Calculations on HfNbS₄ (P3̄m1) (+1.6% uniaxial strain along [1-100]) with r²SCAN+rVV10 yield a mean strain normal to the load axis of -0.308 %.